Relaxed structures from a DFT study of interstitial H in amorphous In-Nb oxide (In:Nb = 5:1)

They can include metastable forms and reference structures, such as a clean host or a free molecule. Learned potentials proposed many of the starting structures, and made any amorphous part.

A periodic cell (HIn50Nb10O100, charge +1), relaxed in HSE06:
161
Lattice="12.793 0 0 0 12.793 0 0 0 12.793" pbc="T T T"
In 5.854 11.461 0.072
O 4.85 3.514 0.238
O 11.614 4.009 0.316
O 6.448 7.811 0.257
O 7.932 11.561 0.313
O 10.674 0.421 0.45
In 4.334 8.002 0.407
O 3.826 1.068 0.589
O 2.222 8.664 0.768
In 1.703 1.381 1.067
In 3.166 4.45 1.125
O 4.702 10.074 1.078
O 10.605 10.548 1.245
In 6.703 3.444 1.314
In 7.699 6.564 1.346
In 8.719 9.817 1.287
O 1.129 5.351 1.354
O 0.53 10.902 1.514
O 12.579 1.921 1.582
In 2.587 10.725 1.572
O 8.516 4.556 1.793
O 8.574 1.717 1.855
In 1.028 7.353 1.859
In 12.456 3.955 2.234
O 6.061 5.525 2.201
O 11.979 8.217 2.341
O 5.641 12.34 2.29
O 2.766 2.721 2.38
O 8.997 7.902 2.386
O 4.329 7.776 2.502
In 10.643 0.935 2.572
O 11.076 5.676 2.628
O 2.371 12.772 2.676
In 4.205 1.103 2.781
O 5.902 2.364 2.944
O 7.403 10.102 2.876
In 11.857 10.413 2.901
In 7.327 0.582 3.124
In 5.349 10.303 3.138
O 3.51 5.161 3.21
Nb 10.622 7.324 3.262
O 10.982 2.906 3.489
Nb 4.957 6.414 3.505
O 3.311 10.274 3.493
In 9.344 4.168 3.624
O 11.862 12.412 3.717
O 9.178 12.779 3.838
O 1.396 7.354 3.912
O 0.453 4.352 4.087
O 6.545 7.434 4.177
O 10.318 9.423 4.165
In 2.41 3.608 4.259
In 1.044 12.615 4.394
O 9.207 6.073 4.481
O 0.766 1.939 4.561
In 8.074 9.255 4.619
In 2.339 8.961 4.73
O 0.513 10.251 4.658
O 6.193 0.604 4.909
O 7.993 3.345 4.898
O 11.546 7.3 5.038
O 3.754 2.261 5.147
In 5.891 2.816 5.072
O 5.5 4.959 5.111
In 0.477 6.076 5.303
O 3.981 7.358 5.25
O 5.928 10.148 5.286
Nb 12.044 2.87 5.367
In 7.26 6.114 5.614
O 10.454 1.981 5.834
In 11.63 9.767 5.807
In 9.881 12.645 5.759
O 11.573 4.584 5.98
O 2.108 4.872 6.111
O 8.511 10.784 6.103
In 6.736 11.972 6.235
O 8.455 7.984 6.276
O 2.022 12.624 6.295
In 10.125 6.498 6.396
In 4.945 8.782 6.53
In 4.129 5.661 6.647
O 2.922 9.59 6.596
O 11.341 11.61 6.741
In 8.686 2.875 6.831
O 0.027 2.066 6.945
O 8.392 0.694 6.999
In 2.828 1.661 6.964
O 6.573 2.81 7.092
O 8.454 5.29 7.132
O 5.899 6.848 7.238
O 0.465 6.818 7.407
O 10.879 8.689 7.384
O 4.223 3.834 7.686
In 1.927 11.056 7.653
In 8.84 9.388 7.789
In 1.439 4.921 8.143
O 4.432 1.16 8.205
O 0.178 9.943 8.163
O 10.93 6.355 8.328
O 6.469 11.762 8.253
O 3.143 6.217 8.432
O 1.86 2.722 8.545
Nb 5.389 2.716 8.567
O 12.31 3.951 8.632
Nb 12.428 8.104 8.587
O 4.958 9.271 8.557
O 9.527 3.301 8.748
O 10.995 0.899 8.791
Nb 12.603 1.684 8.792
In 7.259 6.176 8.778
In 11.46 11.537 8.869
In 8.035 0.187 8.953
O 9.298 10.991 8.977
Nb 10.729 4.753 9.213
O 0.683 12.747 9.153
O 8.228 8.057 9.403
O 6.333 4.417 9.527
In 4.018 7.702 9.454
O 2.939 11.284 9.485
O 6.91 1.873 9.616
In 5.045 11.157 9.583
O 1.246 8.001 9.747
O 8.925 5.482 10.074
O 11.394 8.243 10.091
In 8.047 3.42 10.413
O 1.594 5.019 10.373
O 5.76 6.869 10.352
H 2.347 5.606 10.507
O 12.76 2.384 10.602
In 2.196 2.884 10.598
O 4.415 2.99 10.561
O 8.667 0.098 10.846
O 2.903 0.958 10.943
O 11.351 5.305 10.882
In 9.786 7.314 10.928
O 11.172 11.284 10.909
Nb 2 12.144 11.029
In 6.933 8.437 11.123
O 6.157 10.282 11.094
In 9.147 10.943 11.124
O 5.284 12.705 11.237
O 3.368 8.49 11.261
O 0.827 10.306 11.413
In 5.395 5 11.467
Nb 1.461 8.594 11.536
O 9.56 2.702 11.787
Nb 4.845 1.614 11.945
O 8.842 9.091 11.958
In 0.32 5.138 12.128
O 0.653 0.231 12.233
O 7.304 4.43 12.23
In 11.728 1.976 12.341
O 0.405 7.265 12.327
O 2.954 11.478 12.375
O 1.769 3.309 12.579
O 3.847 5.989 12.563
In 8.6 0.881 12.727
O 6.575 1.651 12.71
In 9.621 4.548 12.754
O 9.338 6.542 12.764
In 12.026 11.453 12.759

A periodic cell (HIn50Nb10O100, charge +1), relaxed in r2SCAN:
161
Lattice="12.793 0 0 0 12.793 0 0 0 12.793" pbc="T T T"
O 9.201 6.565 0.022
In 5.886 11.517 0.073
O 4.814 3.418 0.18
O 11.611 4.053 0.265
O 6.508 7.947 0.391
In 4.361 8.086 0.431
O 7.958 11.593 0.361
O 10.645 0.43 0.465
O 3.789 0.978 0.625
O 2.224 8.687 0.8
O 4.686 10.135 1.048
In 1.672 1.329 1.071
In 3.115 4.36 1.085
H 5.229 5.642 1.125
In 8.724 9.792 1.247
In 6.726 3.344 1.268
O 1.157 5.367 1.268
O 10.601 10.566 1.307
O 0.512 10.999 1.54
O 12.551 1.915 1.597
In 7.636 6.652 1.623
In 2.574 10.77 1.586
O 8.509 1.822 1.826
O 8.43 4.632 1.85
O 5.839 5.436 1.891
In 1.082 7.333 1.896
In 12.491 3.99 2.166
O 5.62 12.313 2.298
O 2.749 2.694 2.396
O 12.081 8.278 2.388
O 4.426 7.874 2.547
O 9.089 7.986 2.47
In 10.669 0.963 2.558
O 11.122 5.71 2.566
O 2.34 12.764 2.721
In 4.177 1.078 2.856
O 5.888 2.352 2.931
O 7.413 10.093 2.865
In 11.873 10.472 2.947
In 7.313 0.545 3.051
O 3.451 5.191 3.127
In 5.357 10.248 3.126
Nb 10.719 7.347 3.29
O 11.008 2.948 3.444
O 3.325 10.306 3.507
In 9.393 4.203 3.608
Nb 4.787 6.453 3.629
O 9.171 0.007 3.774
O 6.703 6.961 3.777
O 11.82 12.476 3.84
O 0.46 4.398 4.043
O 1.518 7.352 3.957
O 10.416 9.494 4.242
In 2.397 3.589 4.269
O 9.347 6.109 4.498
In 1.043 12.644 4.456
O 0.816 1.983 4.602
In 8.246 9.384 4.591
O 0.561 10.334 4.699
In 2.326 9.048 4.768
O 6.195 0.595 4.872
O 7.915 3.651 4.928
In 5.882 2.787 5.043
O 3.769 2.19 5.08
O 5.405 4.908 5.071
O 11.65 7.352 5.066
O 4.095 7.359 5.233
Nb 12.036 2.919 5.35
In 0.536 6.074 5.349
O 5.987 10.066 5.283
In 7.328 5.942 5.519
O 10.355 2.083 5.738
In 9.937 12.702 5.703
In 11.708 9.838 5.916
O 11.629 4.621 6.006
O 2.128 4.829 6.133
O 8.574 10.861 6.09
O 8.373 8.022 6.195
In 6.747 11.978 6.213
O 2.053 12.636 6.324
In 10.142 6.64 6.42
In 5.014 8.772 6.629
O 2.99 9.581 6.638
In 4.187 5.547 6.695
In 8.671 2.935 6.817
O 11.372 11.7 6.781
O 8.382 0.736 6.921
O 12.664 2.007 6.925
In 2.864 1.691 6.966
O 6.556 2.841 7.058
O 5.962 6.784 7.148
O 8.541 5.334 7.159
O 0.507 6.792 7.44
O 10.816 8.678 7.386
O 4.122 3.683 7.665
In 1.942 11.071 7.682
In 8.771 9.4 7.779
O 0.166 9.909 8.04
O 4.481 1.037 8.178
O 6.545 11.676 8.229
In 1.475 4.939 8.263
O 3.182 6.256 8.336
O 10.968 6.399 8.34
O 1.784 2.62 8.519
Nb 5.395 2.617 8.571
O 12.243 3.902 8.636
Nb 12.444 8.08 8.605
O 9.494 3.277 8.745
O 5.003 9.196 8.661
Nb 12.547 1.681 8.795
In 7.265 6.184 8.768
In 8.141 0.178 8.88
O 10.915 0.886 8.85
O 9.288 11.003 8.948
In 11.442 11.535 8.914
Nb 10.689 4.774 9.189
O 0.632 12.67 9.169
O 8.228 8.056 9.402
O 6.322 4.397 9.456
In 3.931 7.654 9.535
O 2.957 11.251 9.504
O 6.931 1.826 9.559
In 5.1 11.136 9.594
O 1.305 8.055 9.726
O 8.891 5.477 10.091
O 11.429 8.264 10.129
In 8.056 3.383 10.383
O 1.637 4.969 10.376
O 5.746 6.837 10.394
O 4.423 2.954 10.505
O 12.736 2.371 10.598
In 2.167 2.947 10.582
O 8.607 0.115 10.83
O 2.861 0.985 10.943
O 11.298 5.392 10.865
O 11.066 11.261 10.934
In 9.826 7.295 10.988
Nb 1.952 12.154 11.002
O 6.391 10.332 11.073
In 9.001 10.932 11.093
In 6.955 8.382 11.18
O 5.211 12.643 11.189
O 3.378 8.496 11.325
In 5.382 4.913 11.391
O 0.747 10.315 11.413
Nb 1.429 8.613 11.563
O 9.573 2.708 11.8
Nb 4.76 1.562 11.949
In 0.343 5.163 11.994
O 8.891 9.072 11.966
O 0.593 0.232 12.217
O 7.287 4.283 12.187
In 11.708 1.994 12.336
O 0.349 7.31 12.333
O 2.883 11.461 12.369
O 1.758 3.203 12.622
In 8.604 0.895 12.713
O 6.508 1.489 12.729
In 9.56 4.58 12.784
O 4.094 5.98 12.785
In 11.971 11.442 12.756

A periodic cell (HIn50Nb10O100, charge +1), relaxed in HSE06:
161
Lattice="12.793 0 0 0 12.793 0 0 0 12.793" pbc="T T T"
In 9.552 4.574 0.018
O 9.186 6.551 0.005
In 5.881 11.468 0.051
O 4.83 3.399 0.199
O 11.611 4.081 0.257
O 7.946 11.554 0.334
O 6.507 7.916 0.389
In 4.366 8.074 0.411
O 10.657 0.443 0.472
O 3.798 0.975 0.596
O 2.228 8.667 0.779
In 1.676 1.349 1.059
In 3.128 4.353 1.089
H 5.244 5.626 1.131
O 4.699 10.122 1.084
In 6.729 3.332 1.276
O 1.16 5.372 1.26
In 8.735 9.793 1.255
O 10.613 10.559 1.281
O 0.532 10.941 1.528
O 12.558 1.948 1.573
In 7.632 6.645 1.634
In 2.586 10.746 1.561
O 8.494 1.797 1.824
O 8.432 4.621 1.865
O 5.847 5.415 1.893
In 1.097 7.333 1.895
In 12.482 4.004 2.167
O 5.652 12.329 2.325
O 2.759 2.677 2.4
O 9.102 7.974 2.447
O 12.076 8.247 2.386
O 4.345 7.762 2.495
In 10.689 0.963 2.566
O 11.104 5.702 2.57
O 2.36 12.758 2.696
In 4.193 1.082 2.767
O 7.421 10.07 2.879
In 11.882 10.45 2.926
O 5.886 2.347 2.951
In 7.327 0.577 3.101
O 3.464 5.137 3.146
In 5.371 10.317 3.15
Nb 10.717 7.329 3.279
O 10.998 2.945 3.451
O 3.333 10.266 3.477
In 9.381 4.196 3.631
Nb 4.775 6.429 3.616
O 9.193 0.036 3.806
O 6.67 6.945 3.766
O 11.874 12.457 3.753
O 0.467 4.379 4.039
O 1.496 7.347 3.96
O 10.427 9.498 4.24
In 2.391 3.568 4.277
In 1.06 12.646 4.424
O 9.313 6.106 4.489
O 0.802 1.966 4.605
In 8.275 9.433 4.609
In 2.306 9.045 4.74
O 0.55 10.325 4.69
O 6.235 0.613 4.918
O 7.918 3.613 4.94
O 11.619 7.298 5.037
In 5.862 2.789 5.065
O 5.403 4.905 5.095
O 3.751 2.235 5.161
O 4.104 7.353 5.205
In 0.523 6.055 5.349
O 5.96 10.108 5.294
Nb 12.035 2.901 5.358
In 7.296 5.96 5.516
O 10.36 2.08 5.761
In 9.88 12.734 5.757
In 11.703 9.884 5.91
O 11.648 4.585 5.994
O 8.547 10.885 6.12
O 2.119 4.839 6.152
O 8.366 8.064 6.188
In 6.717 11.979 6.253
O 2.034 12.611 6.316
In 10.102 6.669 6.398
In 4.988 8.773 6.597
O 2.977 9.583 6.592
In 4.17 5.575 6.691
In 8.657 2.931 6.831
O 11.337 11.723 6.773
O 12.678 2.028 6.936
O 8.368 0.749 6.995
In 2.836 1.65 6.984
O 6.545 2.871 7.075
O 8.505 5.373 7.136
O 5.948 6.803 7.151
O 10.814 8.684 7.34
O 0.477 6.805 7.435
In 1.94 11.038 7.664
O 4.152 3.795 7.787
In 8.794 9.4 7.796
O 0.146 9.916 8.013
O 4.486 1.109 8.158
In 1.493 4.974 8.271
O 3.148 6.348 8.295
O 10.952 6.389 8.296
O 6.497 11.695 8.261
O 1.801 2.621 8.526
Nb 5.395 2.672 8.578
Nb 12.413 8.088 8.581
O 4.968 9.207 8.614
O 9.497 3.322 8.732
O 12.249 3.904 8.656
Nb 12.572 1.71 8.806
In 7.269 6.189 8.761
In 8.061 0.172 8.935
O 10.956 0.925 8.856
In 11.458 11.588 8.898
O 9.302 11.004 8.965
Nb 10.707 4.79 9.175
O 0.636 12.697 9.174
O 8.209 8.063 9.396
O 6.352 4.409 9.49
In 4.006 7.638 9.529
O 2.938 11.261 9.482
O 6.929 1.856 9.588
In 5.058 11.102 9.606
O 1.214 8.065 9.726
O 8.914 5.488 10.074
O 11.356 8.271 10.063
In 8.078 3.399 10.387
O 1.642 4.951 10.371
O 5.774 6.83 10.403
O 4.442 2.943 10.534
O 12.749 2.36 10.619
In 2.186 2.94 10.586
O 8.627 0.082 10.85
O 11.32 5.408 10.833
O 2.876 0.971 10.933
O 11.144 11.29 10.925
In 9.825 7.275 10.986
Nb 1.968 12.156 11.007
O 6.192 10.227 11.117
In 9.125 10.929 11.103
In 6.976 8.373 11.195
O 5.242 12.645 11.193
O 3.355 8.43 11.302
In 5.413 4.903 11.418
O 0.785 10.301 11.423
Nb 1.431 8.598 11.545
O 9.571 2.709 11.819
Nb 4.791 1.553 11.942
In 0.349 5.174 11.984
O 8.889 9.085 11.956
O 0.637 0.214 12.238
O 7.303 4.273 12.2
In 11.692 2.022 12.339
O 0.352 7.311 12.31
O 2.914 11.445 12.337
O 1.791 3.207 12.619
In 8.6 0.874 12.724
O 6.519 1.495 12.721
O 4.12 5.955 12.78
In 12.011 11.453 12.767

A periodic cell (HIn50Nb10O100, charge +1), relaxed in r2SCAN:
161
Lattice="12.793 0 0 0 12.793 0 0 0 12.793" pbc="T T T"
O 9.408 6.582 0.034
In 12.012 11.404 0.023
In 5.822 11.483 0.054
O 4.888 3.54 0.218
O 11.665 4.043 0.257
O 7.916 11.571 0.322
O 6.581 8.007 0.427
O 10.675 0.399 0.488
O 3.848 1.051 0.585
In 4.452 8.025 0.574
O 2.296 8.592 0.738
In 1.728 1.411 1.045
In 3.182 4.469 1.099
O 4.673 10.098 1.093
In 6.774 3.386 1.301
O 1.15 5.431 1.256
In 8.691 9.776 1.26
O 10.595 10.528 1.334
In 7.763 6.583 1.388
O 12.589 1.927 1.577
O 0.551 10.845 1.554
In 2.605 10.767 1.638
O 8.533 4.591 1.825
O 8.526 1.775 1.857
In 1.176 7.343 2.026
In 12.511 3.998 2.164
O 6.067 5.593 2.236
O 5.609 12.314 2.277
O 2.812 2.757 2.384
O 12.074 8.2 2.368
O 9.017 7.943 2.492
In 10.675 0.954 2.574
O 11.056 5.655 2.638
O 4.5 7.973 2.7
O 2.366 12.785 2.657
In 4.205 1.111 2.806
O 5.925 2.359 2.933
O 7.428 10.16 2.877
In 11.892 10.424 2.972
In 7.323 0.498 3.064
O 3.414 5.297 3.178
In 5.348 10.219 3.17
Nb 10.693 7.34 3.293
O 11.024 2.931 3.448
In 9.443 4.244 3.632
Nb 4.97 6.391 3.553
O 3.302 10.331 3.606
O 11.869 12.455 3.772
O 9.189 12.791 3.804
O 0.477 4.417 4.024
O 1.477 7.417 4.059
In 2.425 3.639 4.259
O 10.407 9.454 4.262
In 1.077 12.639 4.412
O 9.229 6.15 4.548
O 6.495 7.296 4.458
O 0.84 1.988 4.555
In 8.25 9.424 4.606
O 0.571 10.328 4.71
O 6.217 0.611 4.886
O 7.932 3.654 4.943
In 2.461 9.005 4.955
O 3.771 2.219 5.083
In 5.875 2.764 5.052
O 5.337 4.876 5.058
O 11.576 7.281 5.054
Nb 12.069 2.905 5.329
O 6.027 10.168 5.258
In 0.501 6.073 5.377
O 4.003 7.465 5.453
In 7.321 5.71 5.598
In 9.907 12.746 5.746
O 10.364 2.099 5.763
In 11.713 9.927 5.934
O 11.689 4.585 6.013
O 8.605 10.924 6.104
O 2.085 4.811 6.159
In 6.742 11.997 6.24
O 8.172 8.174 6.348
O 2.08 12.685 6.282
In 10.039 6.749 6.446
In 5.699 8.423 6.388
In 4.117 5.611 6.69
O 11.388 11.787 6.786
O 12.707 1.986 6.904
In 8.701 2.933 6.866
O 8.364 0.774 6.98
In 2.868 1.736 6.957
O 2.455 9.521 6.966
O 6.564 2.926 7.071
O 8.667 5.296 7.245
O 6.059 6.487 7.211
O 10.752 8.691 7.316
O 0.501 6.851 7.451
O 4.101 3.755 7.724
In 8.755 9.506 7.843
In 1.703 11.29 7.754
O 12.756 9.991 8.139
O 4.499 1.086 8.155
In 1.495 4.994 8.274
O 10.968 6.436 8.33
O 5.047 9.204 8.3
O 6.6 11.662 8.257
O 3.174 6.332 8.377
O 1.787 2.626 8.53
Nb 5.395 2.687 8.573
O 12.168 3.847 8.637
Nb 12.346 8.122 8.583
In 3.171 8.348 8.576
Nb 12.553 1.784 8.787
O 9.45 3.242 8.827
In 8.106 0.21 8.941
O 10.959 0.925 8.883
In 7.248 6.158 8.894
O 9.315 11.067 9.01
In 11.433 11.604 8.957
Nb 10.621 4.795 9.159
O 0.666 12.656 9.163
O 8.262 8.087 9.417
O 6.341 4.337 9.547
O 2.938 11.109 9.523
In 5.074 11.056 9.479
O 6.877 1.804 9.619
O 1.283 8.188 9.649
O 8.904 5.475 10.138
O 11.4 8.284 10.133
O 1.61 4.957 10.352
O 4.411 2.956 10.534
In 8.03 3.335 10.47
O 5.906 6.788 10.483
O 0.009 2.345 10.639
In 2.201 2.952 10.588
O 11.302 5.335 10.823
O 8.688 0.146 10.859
O 2.864 0.953 10.916
In 9.785 7.334 10.955
H 3.778 7.401 10.973
O 11.131 11.26 10.987
Nb 1.995 12.132 11.045
O 3.477 8.327 11.06
In 6.904 8.423 11.15
O 6.202 10.304 11.063
In 9.085 10.966 11.158
O 5.243 12.675 11.176
In 5.415 5.008 11.477
O 0.799 10.251 11.492
Nb 1.48 8.563 11.585
O 9.594 2.68 11.833
Nb 4.846 1.585 11.903
In 0.36 5.144 11.982
O 8.851 9.091 11.965
O 0.322 7.313 12.178
O 0.647 0.175 12.258
In 11.721 1.964 12.34
O 7.37 4.404 12.263
O 2.964 11.428 12.39
O 1.825 3.27 12.627
O 6.585 1.62 12.672
In 9.65 4.572 12.74
O 3.968 6.092 12.701
In 8.62 0.875 12.755

A periodic cell (HIn50Nb10O100, charge +1), relaxed in HSE06:
161
Lattice="12.793 0 0 0 12.793 0 0 0 12.793" pbc="T T T"
O 9.412 6.562 0.02
In 12.027 11.394 0.027
In 5.854 11.459 0.044
O 4.891 3.548 0.21
O 11.669 4.053 0.247
O 7.936 11.544 0.312
O 6.581 7.967 0.416
O 10.693 0.407 0.485
O 3.858 1.071 0.526
In 4.454 8.018 0.573
O 2.306 8.571 0.745
In 1.73 1.422 1.023
In 3.174 4.461 1.083
O 4.697 10.1 1.084
O 1.142 5.427 1.245
In 6.746 3.413 1.303
In 8.732 9.765 1.27
In 7.785 6.571 1.381
O 10.615 10.53 1.35
O 0.563 10.795 1.539
O 12.601 1.951 1.559
In 2.61 10.752 1.601
O 8.539 4.555 1.833
O 8.569 1.713 1.887
In 1.179 7.33 2.021
In 12.507 3.998 2.167
O 6.104 5.586 2.247
O 5.662 12.317 2.283
O 2.838 2.745 2.373
O 12.07 8.158 2.38
O 9.057 7.911 2.47
In 10.671 0.932 2.587
O 11.043 5.63 2.638
O 2.396 12.786 2.613
In 4.242 1.106 2.68
O 4.556 7.955 2.69
O 5.935 2.354 2.941
O 7.451 10.11 2.873
In 11.919 10.399 2.973
In 7.347 0.518 3.116
O 3.456 5.288 3.162
In 5.368 10.218 3.152
Nb 10.701 7.3 3.297
O 11.029 2.911 3.482
Nb 5.002 6.383 3.54
In 9.43 4.204 3.646
O 3.317 10.308 3.558
O 11.927 12.447 3.689
O 9.207 0.004 3.878
O 0.508 4.408 4.007
O 1.48 7.411 4.052
In 2.448 3.651 4.238
O 10.428 9.441 4.283
In 1.1 12.65 4.362
O 6.493 7.25 4.477
O 0.861 1.982 4.565
O 9.231 6.108 4.555
In 8.299 9.512 4.629
O 0.553 10.315 4.694
O 6.246 0.631 4.92
In 2.459 9.012 4.912
O 7.925 3.628 4.97
O 11.568 7.211 5.047
In 5.842 2.753 5.074
O 5.348 4.873 5.059
O 3.746 2.291 5.164
O 6.036 10.185 5.237
Nb 12.087 2.863 5.343
In 0.524 6.053 5.381
O 4.019 7.5 5.442
In 7.334 5.679 5.605
O 10.363 2.117 5.823
In 9.856 12.788 5.843
In 11.724 9.944 5.948
O 11.816 4.515 6.045
O 2.145 4.855 6.142
O 8.569 10.959 6.156
O 8.188 8.222 6.33
In 5.733 8.426 6.347
In 6.699 11.995 6.264
O 2.053 12.658 6.252
In 10.022 6.769 6.443
In 4.162 5.659 6.662
O 11.335 11.768 6.807
In 2.745 1.721 6.93
O 12.726 1.9 6.895
In 8.662 2.934 6.904
O 2.41 9.573 6.9
O 8.32 0.802 7.058
O 6.506 2.983 7.104
O 6.101 6.505 7.199
O 8.689 5.309 7.255
O 10.765 8.666 7.305
O 0.539 6.836 7.466
In 1.66 11.306 7.755
O 4.057 3.922 7.89
In 8.795 9.494 7.861
O 4.413 1.217 8.105
O 12.733 9.956 8.121
O 5.023 9.215 8.234
In 1.686 5.018 8.264
O 3.243 6.428 8.345
O 10.993 6.396 8.294
O 6.478 11.756 8.27
O 1.73 2.678 8.504
In 3.123 8.418 8.468
Nb 5.322 2.76 8.58
Nb 12.36 8.088 8.569
O 11.931 3.689 8.659
Nb 12.483 1.814 8.78
O 10.942 0.906 8.893
O 9.305 3.265 8.875
In 7.207 6.181 8.92
In 7.975 0.24 9.001
O 9.277 11.069 9.028
In 11.42 11.6 8.979
Nb 10.522 4.808 9.163
O 0.643 12.593 9.178
O 8.25 8.098 9.426
In 5.044 10.979 9.488
O 2.935 11.096 9.497
O 6.315 4.379 9.605
O 1.308 8.205 9.629
O 6.746 1.83 9.704
O 8.873 5.528 10.137
O 11.412 8.225 10.104
O 1.564 4.905 10.313
O 4.372 2.943 10.549
In 7.959 3.332 10.523
O 5.856 6.844 10.496
O 0.028 2.262 10.65
In 2.171 2.907 10.577
O 11.273 5.298 10.792
H 4.007 7.584 10.834
O 8.662 0.149 10.871
O 2.865 0.917 10.875
In 9.789 7.344 10.961
O 6.222 10.297 11.045
O 11.126 11.227 11.003
Nb 1.993 12.119 11.035
O 3.539 8.401 11.095
In 6.928 8.425 11.173
In 9.085 10.973 11.161
O 5.264 12.668 11.215
In 5.404 5.053 11.505
O 0.828 10.206 11.49
Nb 1.546 8.551 11.558
Nb 4.887 1.588 11.867
O 9.562 2.688 11.858
In 0.352 5.145 11.958
O 8.865 9.092 11.972
O 0.398 7.291 12.115
O 0.682 0.134 12.276
In 11.713 1.98 12.345
O 7.356 4.452 12.287
O 2.969 11.404 12.354
O 1.826 3.272 12.611
O 6.605 1.661 12.678
O 3.974 6.085 12.734
In 8.626 0.868 12.772
In 9.653 4.563 12.757

A periodic cell (HIn50Nb10O100, charge -1), relaxed in r2SCAN:
161
Lattice="12.793 0 0 0 12.793 0 0 0 12.793" pbc="T T T"
O 6.267 7.376 0.05
O 4.898 3.601 0.2
O 11.626 4.053 0.267
In 4.228 8.106 0.434
O 10.642 0.438 0.462
O 3.876 1.1 0.639
O 2.135 8.745 0.777
In 1.708 1.392 1.032
In 3.17 4.44 1.135
O 4.747 10.131 1.088
O 7.628 12.087 1.086
O 10.575 10.572 1.191
In 6.791 3.455 1.329
O 1.138 5.317 1.333
In 7.737 6.652 1.331
In 2.562 10.781 1.549
O 0.488 10.999 1.537
O 12.561 1.937 1.577
In 8.647 10.18 1.582
O 8.6 4.695 1.754
In 0.97 7.339 1.787
O 8.562 1.91 1.896
In 12.474 3.994 2.188
O 6.129 5.524 2.255
O 2.72 2.753 2.406
O 8.98 7.991 2.4
O 11.979 8.308 2.355
In 10.614 1.008 2.566
O 11.129 5.76 2.637
O 4.492 7.898 2.56
O 2.274 0.005 2.657
O 5.359 12.331 2.771
In 4.105 1.151 2.919
O 5.914 2.353 2.913
In 11.829 10.468 2.906
In 7.264 0.46 2.969
O 7.274 10.069 3.054
O 3.503 5.204 3.219
In 5.218 10.282 3.225
Nb 10.602 7.412 3.282
O 11 2.964 3.453
Nb 4.977 6.413 3.517
O 3.169 10.267 3.493
In 9.395 4.249 3.581
O 9.163 12.69 3.704
O 11.812 12.469 3.758
O 1.375 7.287 3.858
O 0.426 4.347 4.086
O 10.273 9.472 4.164
In 2.404 3.618 4.291
O 6.588 7.359 4.324
In 1.02 12.611 4.403
O 9.271 6.167 4.494
O 0.774 1.955 4.604
In 2.265 8.905 4.708
In 7.954 9.143 4.732
O 0.483 10.279 4.657
O 6.527 0.714 5.006
In 5.965 2.779 5.029
O 7.986 3.679 4.964
O 3.801 2.177 5.059
O 5.454 4.877 5.079
O 11.583 7.42 5.101
O 3.952 7.288 5.237
In 0.463 6.059 5.297
Nb 12.022 2.896 5.352
O 5.886 10.134 5.393
In 7.326 5.863 5.61
O 10.35 2.011 5.704
In 9.841 12.644 5.658
In 11.597 9.791 5.824
O 11.541 4.63 5.987
O 2.085 4.795 6.124
O 8.523 10.775 6.1
In 6.758 11.984 6.308
O 2.074 12.656 6.276
In 10.153 6.571 6.439
O 8.468 7.97 6.404
In 4.929 8.661 6.532
In 4.158 5.542 6.625
O 2.894 9.519 6.558
O 11.345 11.684 6.68
In 8.712 2.838 6.856
In 2.958 1.667 6.985
O 12.636 2.051 6.951
O 8.475 0.659 7.101
O 6.619 2.889 7.085
O 8.596 5.278 7.224
O 5.966 6.715 7.176
O 0.528 6.794 7.369
O 10.897 8.774 7.501
O 4.169 3.631 7.633
In 1.99 11.049 7.586
In 8.782 9.452 7.827
O 0.211 10.015 8.047
O 4.607 1.003 8.158
In 1.502 4.917 8.237
O 3.2 6.192 8.31
O 6.668 11.564 8.337
O 10.964 6.473 8.394
O 1.821 2.602 8.516
Nb 12.559 8.124 8.495
O 4.894 9.227 8.512
Nb 5.467 2.654 8.601
O 12.279 3.973 8.595
Nb 12.569 1.718 8.828
O 9.532 3.258 8.787
In 7.231 6.169 8.79
In 11.543 11.579 8.801
O 10.935 0.902 8.901
O 9.437 10.978 9.016
In 8.221 0.087 9.083
Nb 10.688 4.76 9.146
O 0.66 12.763 9.158
O 2.927 11.316 9.438
O 6.331 4.366 9.521
In 3.832 7.723 9.458
O 8.253 8.137 9.514
O 1.532 8.193 9.491
In 5.025 11.17 9.505
O 7.042 1.784 9.569
O 8.895 5.509 10.054
O 5.683 6.867 10.235
O 11.942 8.089 10.231
O 1.643 4.96 10.338
In 8.011 3.423 10.448
O 4.479 2.836 10.489
O 12.735 2.456 10.606
In 2.28 2.966 10.566
In 9.985 7.28 10.794
O 2.879 0.974 10.943
O 11.276 5.298 10.861
O 11.253 11.502 10.88
Nb 1.974 12.169 10.991
In 6.855 8.424 11.126
O 5.573 9.995 11.095
In 9.389 10.666 11.147
O 8.354 12.46 11.101
O 5.339 12.667 11.241
O 3.203 8.399 11.312
Nb 1.289 8.537 11.406
H 10.118 9.008 11.437
O 0.774 10.303 11.423
In 5.472 5.301 11.708
O 9.557 2.685 11.778
Nb 4.886 1.586 11.953
In 0.416 5.069 12.006
O 0.628 0.295 12.213
O 7.384 4.492 12.245
In 11.71 1.996 12.334
O 0.383 7.195 12.381
O 7.908 9.795 12.425
O 2.901 11.504 12.369
O 6.649 1.781 12.602
O 1.817 3.247 12.591
In 9.652 4.657 12.668
O 3.779 6.071 12.743
O 9.323 6.693 12.669
In 6.077 11.253 12.69
In 8.594 0.908 12.763
In 12.05 11.518 12.762
